First-principles data

Formula, Symmetry, Method, Result
GaZn2Pt2, "P-3m1, No. 164", DFT (r2SCAN), Pt–Zn nearest-neighbor distance 2.52 Å; Pt–Ga nearest-neighbor distance 2.56 Å
Ca9CdO10, C2/m, r²SCAN shifted to the HSE06 gap, "E_onset (direct absorption, α = 1/μm) 5.16 eV; calculated absorption threshold measured from the band-gap energy 0.07 eV; E_onset (direct absorption, α = 10/μm) 5.76 eV; direct absorption coefficient at 589 nm 0.00 per μm; ideal PCE at 0.5 μm absorber thickness (direct transitions only) 0.0 %"
C5H16CdCl2O9P2, "P-1, No. 2", r²SCAN+rVV10, H–O nearest-neighbor distance 0.97 Å; H–C nearest-neighbor distance 1.09 Å; C–O nearest-neighbor distance 1.45 Å; P–O nearest-neighbor distance 1.49 Å; C–Cl nearest-neighbor distance 1.79 Å; Cd–O nearest-neighbor distance 2.24 Å
Bi3Rh2La, "Pmc21, No. 26", DFT (r2SCAN), 5d-projected electron count per La site in the occupied bands 2.2; La 5d-band center vs. EF (occupied states) -2.45 eV; 4f-projected electron count per La site in the occupied bands 0.2; La 4f-band center vs. EF (occupied states) -1.76 eV; 4d-projected electron count per Rh site in the occupied bands 8.5; Rh 4d-band center vs. EF (occupied states) -2.14 eV
SnRh5LaP2, "P4/mmm, No. 123", DFT (r2SCAN), elastic tensor component C11 212 GPa; elastic tensor component C12 140 GPa; elastic tensor component C13 119 GPa; elastic tensor component C33 217 GPa; elastic tensor component C44 -0.5 GPa; elastic tensor component C66 89.7 GPa
YbZr2F11, Ibam, DFT (r2SCAN), 2p-projected electron count per F site in the occupied bands 5.5; centre of gravity of the occupied F 2p states with respect to the top of the valence band -2.76 eV
ordered BiSb0.5As0.5, "R3m, No. 160", r²SCAN+rVV10, G 12.7 GPa; Young's modulus 33.7 GPa; Poisson's ratio ν 0.32; density ρ 7.99 g cm⁻³; inverse volume compressibility 28.4 GPa; universal elastic anisotropy index 2.4
RbCeO(AsO4), C2/c, DFT (r2SCAN), 4s-projected electron count per As site in the occupied bands 0.6; centre of gravity of the occupied As 4s states with respect to the top of the valence band -7.82 eV; 4p-projected electron count per As site in the occupied bands 1.2; centre of gravity of the occupied As 4p states with respect to the top of the valence band -4.28 eV; 2p-projected electron count per O site in the occupied bands 4.8; centre of gravity of the occupied O 2p states with respect to the top of the valence band -1.84 eV
Mg6ZnBi, Amm2, DFT (r2SCAN), Zn-site Vzz 4.10 ×10²¹ V/m²; zinc electric field gradient (EFG) asymmetry parameter 0.27; Zn quadrupolar coupling constant CQ (absolute value) 12.1 MHz; max. NQR freq. (Zn) 3.58 MHz; Bi-site Vzz -7.31 ×10²¹ V/m²; bismuth electric field gradient (EFG) asymmetry parameter 0.25
Ga2Mg3, "Immm, No. 71", DFT (r2SCAN), Ga–Ga nearest-neighbor distance 2.54 Å; Mg–Ga nearest-neighbor distance 2.72 Å
IrSn3S8, "R-3m, No. 166", r²SCAN+rVV10, enthalpy of formation -0.48 eV atom⁻¹
Ga2CrTa6, "P-62m, No. 189", DFT (r2SCAN), plasma energy ħω_p 3.86 eV; square root of the mean-square Fermi velocity 3.58 ×10⁵ m/s; ρ0λ product 12.5 ×10⁻¹⁶ Ω m²; smallest intraband plasma frequency 2.43 eV; largest principal value of ωp 5.73 eV; resistivity scaling figure of merit ρλ for the best axis 6.07 ×10⁻¹⁶ Ω m²
HfInF6, "Fm-3m, No. 225", DFT (r2SCAN), average Bader volume per In atom 17.5 Å^3; average Bader volume per Hf atom 9.8 Å^3; average Bader volume per F atom 17.6 Å^3
AgLa2GeSe5, "Cmc21, No. 36", r²SCAN+rVV10, volume 24.9 Å³/atom
TiGaSe3, "Pnma, No. 62", r²SCAN+rVV10, centre of gravity of the occupied Se 4p states with respect to the top of the valence band -3.38 eV
Al6RuCoLa2, "Fm-3m, No. 225", DFT (r2SCAN), μ_Co 0.16 μ_B; μ_Ru 0.07 μ_B